Relaxed structures from a DFT study of H2 adsorbed on Ru/Si-terminated CsCl-type RuSi(110) precovered with 14.4 H per nm²

They can include metastable forms and reference structures, such as a clean host or a free molecule. Learned potentials proposed many of the starting structures, and made any amorphous part.

A slab (H16Ru32Si32), relaxed in rev-vdW-DF2 with the first 32 atoms held:
80
Lattice="10.1525 0 0 -3.3842 9.5719 0 0 0 22.5" pbc="T T F"
Ru 0.846 1.196 6
Si 3.384 1.196 6
Ru 5.922 1.196 6
Si 8.46 1.196 6
Si 0 3.59 6
Ru 2.538 3.59 6
Si 5.076 3.59 6
Ru 7.614 3.59 6
Ru -0.846 5.982 6
Si 1.692 5.982 6
Ru 4.23 5.982 6
Si 6.768 5.982 6
Si -1.692 8.375 6
Ru 0.846 8.375 6
Si 3.384 8.375 6
Ru 5.922 8.375 6
Si 0 0 8.072
Ru 2.538 0 8.072
Si 5.076 0 8.072
Ru 7.614 0 8.072
Ru -0.846 2.393 8.072
Si 1.692 2.393 8.072
Ru 4.23 2.393 8.072
Si 6.768 2.393 8.072
Si -1.692 4.786 8.072
Ru 0.846 4.786 8.072
Si 3.384 4.786 8.072
Ru 5.922 4.786 8.072
Ru -2.538 7.179 8.072
Si 0 7.179 8.072
Ru 2.538 7.179 8.072
Si 5.076 7.179 8.072
Ru 0.846 1.197 10.162
Si 3.385 1.197 10.168
Ru 5.923 1.199 10.164
Si 8.46 1.197 10.163
Si -0.001 3.588 10.162
Ru 2.538 3.587 10.164
Si 5.076 3.591 10.168
Ru 7.614 3.59 10.162
Ru -0.848 5.981 10.164
Si 1.691 5.981 10.167
Ru 4.231 5.982 10.162
Si 6.768 5.983 10.168
Si -1.691 8.376 10.168
Ru 0.845 8.376 10.162
Si 3.384 8.375 10.167
Ru 5.924 8.377 10.164
Si 0.003 0 12.165
Si 1.693 2.39 12.165
Si 6.768 2.397 12.166
Ru 9.304 2.392 12.241
Si 3.381 4.787 12.162
Si 8.457 4.785 12.166
Si 0.002 7.177 12.162
Si 5.074 7.181 12.162
Si 1.695 9.571 12.162
Ru 2.544 -0.001 12.261
Ru 4.232 2.395 12.251
Ru 0.844 4.782 12.252
Ru 5.918 4.793 12.261
Ru -2.536 7.181 12.251
Ru 2.536 7.177 12.252
Ru 4.23 9.571 12.252
H 1.763 0.553 13.595
H 6.846 0.562 13.587
H 5.008 1.861 13.591
H 3.458 2.932 13.591
H 1.61 4.215 13.586
H 6.699 4.24 13.595
H 0.057 5.317 13.586
H 5.155 5.335 13.603
H -1.772 6.631 13.591
H 3.304 6.634 13.593
H 1.767 7.718 13.593
H 6.852 7.731 13.591
H -0.076 9.03 13.604
H 5.018 9.037 13.587
H -0.481 2.132 13.945
H 8.942 2.649 13.947

A slab (H16Ru32Si32), relaxed in rev-vdW-DF2 with the first 32 atoms held:
80
Lattice="10.1525 0 0 -3.3842 9.5719 0 0 0 22.5" pbc="T T F"
Ru 0.846 1.196 6
Si 3.384 1.196 6
Ru 5.922 1.196 6
Si 8.46 1.196 6
Si 0 3.59 6
Ru 2.538 3.59 6
Si 5.076 3.59 6
Ru 7.614 3.59 6
Ru -0.846 5.982 6
Si 1.692 5.982 6
Ru 4.23 5.982 6
Si 6.768 5.982 6
Si -1.692 8.375 6
Ru 0.846 8.375 6
Si 3.384 8.375 6
Ru 5.922 8.375 6
Si 0 0 8.072
Ru 2.538 0 8.072
Si 5.076 0 8.072
Ru 7.614 0 8.072
Ru -0.846 2.393 8.072
Si 1.692 2.393 8.072
Ru 4.23 2.393 8.072
Si 6.768 2.393 8.072
Si -1.692 4.786 8.072
Ru 0.846 4.786 8.072
Si 3.384 4.786 8.072
Ru 5.922 4.786 8.072
Ru -2.538 7.179 8.072
Si 0 7.179 8.072
Ru 2.538 7.179 8.072
Si 5.076 7.179 8.072
Ru 2.557 3.576 10.13
Ru -0.846 5.983 10.109
Ru 5.903 8.389 10.13
Ru 0.846 1.196 10.161
Si 3.381 1.199 10.187
Ru 5.923 1.196 10.16
Si 8.463 1.194 10.188
Si -0.015 3.579 10.177
Si 5.074 3.592 10.187
Ru 7.619 3.596 10.16
Si 1.697 6 10.177
Ru 4.23 5.982 10.161
Si 6.764 5.966 10.178
Si -1.677 8.386 10.177
Ru 0.842 8.369 10.161
Si 3.387 8.373 10.188
Si 1.702 2.419 12.193
Si 6.781 2.41 12.174
Ru 0.858 4.777 12.166
Si 3.363 4.768 12.193
Si -1.646 4.853 12.23
Si -0.047 7.113 12.229
Si 5.097 7.196 12.192
Ru 7.602 7.189 12.167
Si 6.76 9.547 12.193
Si 1.681 9.555 12.174
Ru 2.548 0.012 12.258
Ru 7.608 0.003 12.262
Ru 4.237 2.389 12.261
Ru 9.298 2.382 12.258
Ru 5.916 4.775 12.259
Ru 2.544 7.19 12.259
H 6.85 0.54 13.608
H 1.789 0.561 13.6
H -0.096 1.834 13.599
H 4.993 1.854 13.608
H 3.472 2.931 13.605
H 8.553 2.929 13.608
H 6.68 4.251 13.607
H 5.148 5.308 13.601
H 3.311 6.657 13.602
H 1.778 7.713 13.606
H -0.089 9.041 13.608
H 4.991 9.034 13.606
H 0.929 4.729 13.802
H 7.507 7.257 13.8
H 1.552 2.961 15.717
H 1.914 2.362 15.994

A slab (H16Ru32Si32), relaxed in rev-vdW-DF2 with the first 32 atoms held:
80
Lattice="10.1525 0 0 -3.3842 9.5719 0 0 0 22.5" pbc="T T F"
Ru 0.846 1.196 6
Si 3.384 1.196 6
Ru 5.922 1.196 6
Si 8.46 1.196 6
Si 0 3.59 6
Ru 2.538 3.59 6
Si 5.076 3.59 6
Ru 7.614 3.59 6
Ru -0.846 5.982 6
Si 1.692 5.982 6
Ru 4.23 5.982 6
Si 6.768 5.982 6
Si -1.692 8.375 6
Ru 0.846 8.375 6
Si 3.384 8.375 6
Ru 5.922 8.375 6
Si 0 0 8.072
Ru 2.538 0 8.072
Si 5.076 0 8.072
Ru 7.614 0 8.072
Ru -0.846 2.393 8.072
Si 1.692 2.393 8.072
Ru 4.23 2.393 8.072
Si 6.768 2.393 8.072
Si -1.692 4.786 8.072
Ru 0.846 4.786 8.072
Si 3.384 4.786 8.072
Ru 5.922 4.786 8.072
Ru -2.538 7.179 8.072
Si 0 7.179 8.072
Ru 2.538 7.179 8.072
Si 5.076 7.179 8.072
Ru 2.557 3.576 10.13
Ru -0.846 5.982 10.109
Ru 5.903 8.389 10.13
Ru 0.846 1.196 10.161
Si 3.381 1.198 10.187
Ru 5.922 1.196 10.16
Si 8.463 1.195 10.188
Si -0.014 3.579 10.177
Si 5.074 3.592 10.188
Ru 7.619 3.596 10.161
Si 1.697 6 10.178
Ru 4.23 5.982 10.162
Si 6.763 5.965 10.178
Si -1.678 8.386 10.177
Ru 0.842 8.369 10.161
Si 3.387 8.373 10.188
Si 1.702 2.418 12.193
Si 6.78 2.41 12.174
Ru 0.859 4.777 12.167
Si 3.363 4.768 12.193
Si -1.645 4.852 12.23
Si -0.047 7.113 12.23
Si 5.097 7.196 12.193
Ru 7.601 7.188 12.167
Si 6.759 9.547 12.193
Si 1.68 9.555 12.174
Ru 2.547 0.01 12.258
Ru 7.609 0.005 12.262
Ru 4.235 2.388 12.261
Ru 9.299 2.383 12.258
Ru 5.915 4.773 12.259
Ru 2.546 7.191 12.259
H 6.85 0.542 13.608
H 1.787 0.561 13.599
H -0.096 1.834 13.599
H 4.99 1.852 13.608
H 3.468 2.93 13.604
H 8.553 2.93 13.607
H 6.679 4.25 13.607
H 5.146 5.305 13.601
H 3.313 6.659 13.602
H 1.78 7.715 13.606
H -0.091 9.039 13.609
H 4.991 9.036 13.607
H 0.937 4.725 13.802
H 7.512 7.251 13.801
H 1.484 2.834 15.719
H 1.865 2.231 15.956

A slab (H16Ru32Si32), relaxed in rev-vdW-DF2 with the first 32 atoms held:
80
Lattice="10.1525 0 0 -3.3842 9.5719 0 0 0 22.5" pbc="T T F"
Ru 0.846 1.196 6
Si 3.384 1.196 6
Ru 5.922 1.196 6
Si 8.46 1.196 6
Si 0 3.59 6
Ru 2.538 3.59 6
Si 5.076 3.59 6
Ru 7.614 3.59 6
Ru -0.846 5.982 6
Si 1.692 5.982 6
Ru 4.23 5.982 6
Si 6.768 5.982 6
Si -1.692 8.375 6
Ru 0.846 8.375 6
Si 3.384 8.375 6
Ru 5.922 8.375 6
Si 0 0 8.072
Ru 2.538 0 8.072
Si 5.076 0 8.072
Ru 7.614 0 8.072
Ru -0.846 2.393 8.072
Si 1.692 2.393 8.072
Ru 4.23 2.393 8.072
Si 6.768 2.393 8.072
Si -1.692 4.786 8.072
Ru 0.846 4.786 8.072
Si 3.384 4.786 8.072
Ru 5.922 4.786 8.072
Ru -2.538 7.179 8.072
Si 0 7.179 8.072
Ru 2.538 7.179 8.072
Si 5.076 7.179 8.072
Ru 5.941 1.183 10.13
Ru 2.538 3.59 10.109
Ru -0.866 5.996 10.13
Ru 0.85 1.203 10.16
Si 3.37 1.186 10.177
Si 8.458 1.199 10.188
Si -0.005 3.572 10.178
Si 5.081 3.607 10.177
Ru 7.614 3.59 10.161
Si 1.707 5.993 10.177
Ru 4.226 5.976 10.161
Si 6.771 5.98 10.188
Si -1.689 8.374 10.188
Ru 0.846 8.375 10.161
Si 3.381 8.377 10.187
Ru 5.923 8.375 10.16
Si 0.012 0.017 12.174
Si 5.086 0.025 12.192
Ru 4.243 2.384 12.167
Si 6.747 2.375 12.193
Si 1.739 2.459 12.23
Si 3.337 4.72 12.229
Si -1.671 4.803 12.193
Ru 0.833 4.795 12.167
Si -0.009 7.154 12.193
Si 5.065 7.162 12.174
Ru 9.3 2.381 12.259
Ru 5.929 4.798 12.259
Ru 2.547 7.19 12.258
Ru 7.609 7.183 12.263
Ru -0.855 9.562 12.258
Ru 4.237 9.568 12.261
H 1.785 0.537 13.607
H 6.854 0.537 13.604
H -0.089 1.858 13.607
H 8.531 2.913 13.601
H 6.696 4.265 13.602
H 5.163 5.321 13.607
H -1.777 6.642 13.607
H 3.294 6.647 13.608
H 1.788 7.739 13.6
H 6.85 7.72 13.608
H -0.097 9.013 13.599
H 4.991 9.032 13.609
H 4.317 2.334 13.802
H 0.741 4.861 13.8
H 4.893 0.491 15.707
H 1.878 9.462 15.968

A slab (H16Ru32Si32), relaxed in rev-vdW-DF2 with the first 32 atoms held:
80
Lattice="10.1525 0 0 -3.3842 9.5719 0 0 0 22.5" pbc="T T F"
Ru 0.846 1.196 6
Si 3.384 1.196 6
Ru 5.922 1.196 6
Si 8.46 1.196 6
Si 0 3.59 6
Ru 2.538 3.59 6
Si 5.076 3.59 6
Ru 7.614 3.59 6
Ru -0.846 5.982 6
Si 1.692 5.982 6
Ru 4.23 5.982 6
Si 6.768 5.982 6
Si -1.692 8.375 6
Ru 0.846 8.375 6
Si 3.384 8.375 6
Ru 5.922 8.375 6
Si 0 0 8.072
Ru 2.538 0 8.072
Si 5.076 0 8.072
Ru 7.614 0 8.072
Ru -0.846 2.393 8.072
Si 1.692 2.393 8.072
Ru 4.23 2.393 8.072
Si 6.768 2.393 8.072
Si -1.692 4.786 8.072
Ru 0.846 4.786 8.072
Si 3.384 4.786 8.072
Ru 5.922 4.786 8.072
Ru -2.538 7.179 8.072
Si 0 7.179 8.072
Ru 2.538 7.179 8.072
Si 5.076 7.179 8.072
Ru 2.587 3.555 10.127
Ru -0.895 6.018 10.127
Ru 0.848 1.205 10.163
Si 3.39 1.194 10.18
Ru 5.93 1.191 10.156
Si 8.464 1.201 10.183
Si 0.007 3.599 10.155
Si 5.082 3.587 10.18
Ru 7.623 3.594 10.162
Si 1.685 5.971 10.155
Ru 4.223 5.978 10.163
Si 6.764 5.987 10.18
Si -1.697 8.379 10.18
Ru 0.846 8.366 10.163
Si 3.38 8.37 10.184
Ru 5.913 8.383 10.156
Ru 0.845 4.786 12.085
Si -0.003 0.012 12.167
Ru 2.541 0.001 12.245
Si 1.701 2.432 12.193
Si 6.781 2.395 12.167
Si -1.659 4.807 12.193
Si 3.349 4.764 12.192
Ru 5.925 4.788 12.245
Si -0.009 7.14 12.193
Si 5.064 7.178 12.167
Si 1.695 9.56 12.167
Ru 7.612 0 12.26
Ru -0.846 2.391 12.266
Ru 4.256 2.379 12.265
Ru 2.539 7.177 12.267
Ru 7.59 7.2 12.265
H 6.852 0.535 13.606
H 1.778 0.554 13.585
H -0.071 1.876 13.611
H 4.992 1.861 13.631
H 3.494 2.917 13.613
H 8.565 2.956 13.61
H 6.697 4.255 13.588
H 5.149 5.321 13.585
H 3.278 6.619 13.615
H -1.797 6.662 13.612
H 1.761 7.691 13.611
H 6.855 7.721 13.63
H -0.085 9.023 13.588
H 4.989 9.035 13.605
H 0.809 4.903 15.152
H 0.642 4.76 15.874
